| formula | space group | method | remark | E_f [eV per atom] |
|---|---|---|---|---|
| Li2TiF6 | P-31m | TM | - | -3.33 |
| MgHg2ZnTe3S | Cm | r²SCAN | - | -0.54 |
| Cu₂YMgSi₂ | No. 164 | GGA-PBEsol | - | -0.50 |
| Al₉IrMo₂ | No. 149 | AM05 | - | -0.28 |
| Na₃KC₄N₄ | No. 42 | MS2 | doubtful: it includes the strain energy of another functional's geometry | -0.23 |
| YZrF6 | Fm-3m | MS0 | - | -3.72 |
| TiSiSb | No. 129 | LDA | doubtful: it includes the strain energy of another functional's geometry | -0.56 |
| Ag₃Na₂Br₅ | No. 12 | r²SCAN | - | -1.08 |
| ZnFe₂VN | No. 123 | SCAN | not the ground state; doubtful: it includes the strain energy of another functional's geometry | -0.31 |
| MgTl2Se4 | P-42m | MS2 | doubtful: it includes the strain energy of another functional's geometry | -0.50 |
| Sn₂In₄SeS | No. 82 | BEEF-vdW | - | -0.21 |
| BaCaCu | P4/nmm | PET-OMAD-S (machine-learned potential) | - | 0.06 |
| BaAu3 | R-3m | r2SCAN+SOC | - | -0.60 |
| Pt₆CoFe₂Hf₃ | No. 12 | GGA-PBEsol | doubtful: it relaxed to a cell whose proportions differ from the given one's by over 8% | -0.79 |
| Zn₂CuZr₃ | No. 123 | r²SCAN | - | -0.24 |
| RhB2 | Pmmn | GGA-PBEsol | - | -0.14 |